According to HSE06@PBE, InGaSe2 in P3m1 (+1.5% biaxial strain in the (0001) plane, other dimensions held) has a calculated direct band gap of 0.915 eV.

At the DFT-r2SCAN level, CdF2 in P42/mnm shows a harmonic average of the effective mass of holes over crystal directions of 2.401 m₀.

At the DFT (LDA) level, tetragonal KMgSb in P4/nmm, no. 129 (-4.5% biaxial strain parallel to (001), zero out-of-plane strain) shows an average nearest-neighbour interatomic distance of 3.018 Å, a shortest center-to-vertex distance in the K coordination polyhedron of 3.399 Å and a longest K–neighbour distance in the first coordination sphere of 3.663 Å.

According to PET-OMat-S (machine-learned potential), tetragonal LiGaSe2 in I-42d, no. 122 has a bulk modulus B_0 of 35 GPa.

At the DFT-r2SCAN level, ThCo2H2 in P6/mmm shows an enthalpy of formation of -0.16 eV/atom.

At the PET-MAD-S 1.6 (machine-learned potential) level, CdSiN2 in R3m (-0.5% biaxial strain in the (0001) plane) shows a lowest zone-center optical phonon frequency (negative if imaginary) of 125.6 1/cm.

According to GFN1-xTB (tight binding), orthorhombic Ga2AlPAs2 in Imm2, no. 44 (+1% biaxial strain parallel to (001), zero out-of-plane strain) has a strain energy of 1.891 meV/atom and a half-trace of the in-plane stress tensor (compression negative) of 1.296 GPa.

At the DFT-PBEsol level, orthorhombic TiCr2NbO8 in Cmmm, no. 65 shows a density of states within about 0.4 eV of the Fermi energy of 0.274 states/eV per atom, a spin polarization ratio near the Fermi energy of 98.45 % and a largest atomic spin magnetic moment of 1.968 μB.

According to DFT-r2SCAN, orthorhombic AuSn2Sb2 in Aea2, no. 41 ((001) biaxial strain, ε = -1%) (remark: doubtful: it relaxed to a cell whose proportions differ from the given one's by over 8%) has a density of states within about 0.2 eV of the Fermi energy of 0.413 states/eV per atom and a half-trace of the in-plane stress tensor (compression negative) of 1.683 GPa.

At the SCAN level, Hf2Nb2VC5 in R3m (at 4.5 GPa) shows a calculated E_g of 0.00 eV.

At the DFT-PBEsol level, tetragonal CoPdPt2Ge2Si2 in I4mm, no. 107 (+1.5% biaxial strain parallel to (001), zero out-of-plane strain) shows an average nearest-neighbour interatomic distance of 2.419 Å, a shortest center-to-vertex distance in the Co coordination polyhedron of 2.295 Å and a longest Co–neighbour distance in the first coordination sphere of 2.541 Å.

At the MACE-MPA-0 (machine-learned potential) level, orthorhombic ordered CdS0.75Se0.25 in Pmm2, no. 25 ((001) biaxial strain, ε = +1.6%) shows a strain energy of 1.423 meV/atom and a half-trace of the in-plane stress tensor (compression negative) of 0.512 GPa.